DFT results

Hf$_5$Ga$_2$Si$_3$ (#166) by r2SCAN meta-GGA => mass density 9.385 g cm⁻³, ⟨d$_{NN}$⟩ 2.664 Å, unit-cell edge length a 3.671 Å, length of lattice vector c 50.77 Å, average of the 6 shortest interatomic distances from the Si site 2.627 Å
CrNi$_6$Al (#123) by DFT (PBEsol) => mass density 8.355 g cm⁻³, ⟨d$_{NN}$⟩ 2.449 Å, unit-cell edge length a 3.497 Å, length of lattice vector c 7.007 Å, average of the 12 shortest interatomic distances from the Al site 2.497 Å
Rb$_2$PdSSe (#8) by HSE06 hybrid DFT => mass density 4.566 g cm⁻³, ⟨d$_{NN}$⟩ 2.820 Å, unit-cell edge length a 13.48 Å, b 10.06 Å, length of lattice vector c 8.410 Å, lattice angle β of the conventional cell 97.75 °
La$_4$Pd$_5$In (#123) by r2SCAN meta-GGA => mass density 8.582 g cm⁻³, ⟨d$_{NN}$⟩ 3.070 Å, unit-cell edge length a 3.595 Å, length of lattice vector c 18.01 Å, average of the 8 shortest interatomic distances from the La site 3.170 Å
Mn$_5$B$_2$ (#15) by r2SCAN meta-GGA (remark: doubtful) => mass density 6.585 g cm⁻³, ⟨d$_{NN}$⟩ 2.120 Å, unit-cell edge length a 11.63 Å, b 4.774 Å, length of lattice vector c 5.433 Å, lattice angle β of the conventional cell 97.80 °
Ti$_2$Co$_4$GaAl (#119) by r2SCAN meta-GGA (remark: doubtful) => mass density 7.203 g cm⁻³, ⟨d$_{NN}$⟩ 2.511 Å, unit-cell edge length a 5.819 Å, length of lattice vector c 11.66 Å
C (#12) by r2SCAN meta-GGA => mass density 3.273 g cm⁻³, ⟨d$_{NN}$⟩ 1.520 Å, unit-cell edge length a 7.045 Å, b 2.515 Å, length of lattice vector c 4.283 Å, lattice angle β of the conventional cell 105.4 ° [experiment: C (hex, P63/mmc): density = 2.26 g/cm³]
BeHg$_3$S$_2$Se$_2$ (#160) by DFT (PBEsol) => mass density 7.179 g cm⁻³, ⟨d$_{NN}$⟩ 2.406 Å, unit-cell edge length a 4.057 Å, length of lattice vector c 40.55 Å, average of the 4 shortest interatomic distances from the Hg site 2.570 Å
GaSb (#205) by r2SCAN meta-GGA => mass density 5.998 g cm⁻³, ⟨d$_{NN}$⟩ 2.631 Å, unit-cell edge length a 7.513 Å, average of the 4 shortest interatomic distances from the Sb site 2.689 Å [experiment: GaSb (sphalerite, F-43m): density = 5.619 g/cm³]
PdPt$_6$Ni$_5$ (#71) by r2SCAN meta-GGA => mass density 16.09 g cm⁻³, ⟨d$_{NN}$⟩ 2.608 Å, unit-cell edge length a 3.846 Å, b 7.325 Å, length of lattice vector c 11.50 Å, average of the 12 shortest interatomic distances from the Pd site 2.715 Å
MgCdCu2Te4 (I-4m2) by r2SCAN meta-GGA => mass density 6.692 g cm⁻³, ⟨d$_{NN}$⟩ 2.737 Å, unit-cell edge length a 5.791 Å, length of lattice vector c 11.46 Å, average of the 6 shortest interatomic distances from the Cu site 2.828 Å
Y$_2$AlCo$_3$ (#166) by DFT (PBEsol) => mass density 6.878 g cm⁻³, ⟨d$_{NN}$⟩ 2.576 Å, unit-cell edge length a 5.251 Å, length of lattice vector c 11.57 Å, average of the 6 shortest interatomic distances from the Al site 2.453 Å
4H-SiC, P63mc starting geometry (form 1) by r2SCAN meta-GGA => mass density 3.225 g cm⁻³, ⟨d$_{NN}$⟩ 1.884 Å, unit-cell edge length a 3.077 Å, length of lattice vector c 10.07 Å, shortest interatomic distance involving Si 1.883 Å [experiment: density = 3.22 g/cm³ (4H, 298 K, from lattice parameters), a = 3.08 Å (4H, may contain about 1 at% Al, X-ray diffraction)]
CeSi2 (I41/amd) by DFT (PBEsol) => mass density 5.662 g cm⁻³, ⟨d$_{NN}$⟩ 2.590 Å, unit-cell edge length a 4.047 Å, length of lattice vector c 14.06 Å, average of the 12 shortest interatomic distances from the Ce site 3.094 Å [experiment: density = 5.41 g/cm³, a = 4.192 Å (ThSi2 type, 298 K)]
Hf3Si (Pmmn) by r2SCAN meta-GGA => mass density 12.20 g cm⁻³, ⟨d$_{NN}$⟩ 2.896 Å, unit-cell edge length a 4.826 Å, b 5.800 Å, length of lattice vector c 5.479 Å, average of the 12 shortest interatomic distances from the Hf site 3.018 Å
HgSnBi (#107) by DFT (PBEsol) => mass density 10.94 g cm⁻³, ⟨d$_{NN}$⟩ 3.230 Å, unit-cell edge length a 3.471 Å, length of lattice vector c 13.31 Å, average of the 12 shortest interatomic distances from the Hg site 3.328 Å
TiCo4Al3 (P4/mmm) by r2SCAN meta-GGA => mass density 6.488 g cm⁻³, ⟨d$_{NN}$⟩ 2.475 Å, unit-cell edge length a 5.651 Å, length of lattice vector c 2.922 Å, average of the 8 shortest interatomic distances from the Co site 2.475 Å
KCdInCl6 (P312) by DFT (PBEsol) => mass density 3.029 g cm⁻³, ⟨d$_{NN}$⟩ 2.605 Å, unit-cell edge length a 6.666 Å, length of lattice vector c 6.826 Å, average of the 6 shortest interatomic distances from the K site 3.135 Å
LaMn$_2$ (#227) by r2SCAN meta-GGA (remark: not the ground state) => mass density 6.441 g cm⁻³, ⟨d$_{NN}$⟩ 2.993 Å, unit-cell edge length a 8.006 Å, average of the 6 shortest interatomic distances from the Mn site 2.830 Å
Mg2AgH5 (Cmcm) by HSE06 hybrid DFT => mass density 3.062 g cm⁻³, ⟨d$_{NN}$⟩ 1.859 Å, unit-cell edge length a 3.534 Å, b 10.03 Å, length of lattice vector c 9.882 Å, average distance from the H site to its first coordination shell 1.940 Å
SiSn (#186) by HSE06 hybrid DFT => mass density 4.512 g cm⁻³, ⟨d$_{NN}$⟩ 2.596 Å, unit-cell edge length a 4.238 Å, length of lattice vector c 13.89 Å, average of the 4 shortest interatomic distances from the Sn site 2.598 Å
C$_{24}$H$_{12}$Cl$_6$ (#2) by rVV10 => mass density 1.611 g cm⁻³, ⟨d$_{NN}$⟩ 1.282 Å, unit-cell edge length a 10.09 Å, b 10.47 Å, length of lattice vector c 10.91 Å, average distance from the Cl site to its first coordination shell 1.822 Å
Sc$_3$Al (#221) by DFT (PBEsol) => mass density 3.210 g cm⁻³, ⟨d$_{NN}$⟩ 3.093 Å, unit-cell edge length a 4.375 Å, average distance from the Sc site to its first coordination shell 3.093 Å
HfZr2TiN4 (C2) by r2SCAN meta-GGA => mass density 8.478 g cm⁻³, ⟨d$_{NN}$⟩ 2.213 Å, unit-cell edge length a 6.368 Å, b 12.71 Å, length of lattice vector c 5.508 Å, lattice angle β of the conventional cell 125.3 °
TiTaCo$_4$Ag$_2$ (#115) by DFT (PBEsol) => mass density 10.95 g cm⁻³, ⟨d$_{NN}$⟩ 2.574 Å, unit-cell edge length a 3.640 Å, length of lattice vector c 7.788 Å, average of the 12 shortest interatomic distances from the Ta site 2.640 Å
Au3PO6 (Cmmm) by r2SCAN meta-GGA => mass density 9.203 g cm⁻³, ⟨d$_{NN}$⟩ 1.968 Å, unit-cell edge length a 8.119 Å, b 11.28 Å, length of lattice vector c 2.829 Å, average of the 8 shortest interatomic distances from the P site 2.311 Å
InBAs$_2$ (#8) by r2SCAN meta-GGA => mass density 5.516 g cm⁻³, ⟨d$_{NN}$⟩ 2.246 Å, unit-cell edge length a 13.38 Å, b 7.900 Å, length of lattice vector c 6.612 Å, lattice angle β of the conventional cell 108.3 °
K$_2$Sn$_2$O$_5$ (#12) by r2SCAN meta-GGA => mass density 4.078 g cm⁻³, ⟨d$_{NN}$⟩ 2.110 Å, unit-cell edge length a 11.83 Å, b 3.908 Å, length of lattice vector c 7.033 Å, lattice angle β of the conventional cell 97.88 °
simple cubic As by r2SCAN meta-GGA => mass density 6.241 g cm⁻³, ⟨d$_{NN}$⟩ 2.711 Å, unit-cell edge length a 2.711 Å, average of the 6 shortest interatomic distances from the As site 2.711 Å [experiment: As (grey metallic (rhombohedral), R-3m): density = 5.72 g/cm³]
ScFe$_3$B$_2$ (#191) by DFT (PBEsol) => mass density 6.317 g cm⁻³, ⟨d$_{NN}$⟩ 2.179 Å, unit-cell edge length a 4.883 Å, length of lattice vector c 2.980 Å, average of the 4 shortest interatomic distances from the Fe site 2.051 Å
Nb$_5$Ga$_6$ (#65) by r2SCAN meta-GGA => mass density 8.132 g cm⁻³, ⟨d$_{NN}$⟩ 2.521 Å, unit-cell edge length a 3.829 Å, b 27.11 Å, length of lattice vector c 3.473 Å, average distance from the Nb site to its first coordination shell 2.991 Å
NaCaLaBr$_6$ (#143) by HSE06 hybrid DFT => mass density 4.433 g cm⁻³, ⟨d$_{NN}$⟩ 3.066 Å, unit-cell edge length a 8.027 Å, length of lattice vector c 4.574 Å, average of the 9 shortest interatomic distances from the Ca site 3.149 Å